First-principles data

| crystal | symmetry | system | theory | remark | result |
|---|---|---|---|---|---|
| monoclinic HfO2 | - | hafnium-site titanium next to a vacancy on the oxygen sublattice (TiHf–VO), oxygen site having 3 hafnium neighbours, mean distance 2.08 Å, excess of spin-up over spin-down worth 1 μB at charge +1 and 2 μB at charge 0 | DFT-r2SCAN | the spin is unsure; such values missed their lab check | Franck–Condon energy E_FC in final charge state +1, from the ground-state geometry of initial charge state 0 0.88 eV; electron–phonon coupling strength (Huang–Rhys factor) in charge state +1, from the geometry of charge state 0 22; effective harmonic phonon energy of the q = +1 potential energy curve in the +1/0 configuration coordinate diagram 33 meV; Franck–Condon energy E_FC in final charge state 0, from the ground-state geometry of initial charge state +1 0.84 eV; electron–phonon coupling strength (Huang–Rhys factor) in charge state 0, from the geometry of charge state +1 21; effective harmonic phonon energy of the q = 0 potential energy curve in the +1/0 configuration coordinate diagram 32 meV |
| 4H-SiC | P63mc | silicon-site scandium next to a vacancy on the silicon sublattice (ScSi–VSi), on two quasi-cubic Si lattice sites, total spin moment 2 μB in the -1 charge state and 3 μB in the -2 charge state, a metastable rather than ground state in the -2 charge state | DFT-r2SCAN | the same atoms are lower as another defect; the spin is unsure; a lower electronic state was found; the pair isn't bound at some charges; such values missed their lab check | Franck–Condon energy E_FC in final charge state -1, from the ground-state geometry of initial charge state -2 0.34 eV; Franck–Condon energy E_FC in final charge state -2, from the ground-state geometry of initial charge state -1 1.80 eV |
| diamond cubic Si | Fd-3m | Sb on Si's site next to interstitial Si, net spin 1 μB at charge 0 and 0 μB at charge -1 | HISS | it has rearranged away from the named sites; such values missed their lab check | Franck–Condon energy E_FC in final charge state 0, from the ground-state geometry of initial charge state -1 0.05 eV; electron–phonon coupling strength (Huang–Rhys factor) in charge state 0, from the geometry of charge state -1 2.4; effective harmonic phonon energy of the q = 0 potential energy curve in the 0/-1 configuration coordinate diagram 20 meV; Franck–Condon energy E_FC in final charge state -1, from the ground-state geometry of initial charge state 0 0.05 eV; electron–phonon coupling strength (Huang–Rhys factor) in charge state -1, from the geometry of charge state 0 2.4; effective harmonic phonon energy of the q = -1 potential energy curve in the 0/-1 configuration coordinate diagram 19 meV |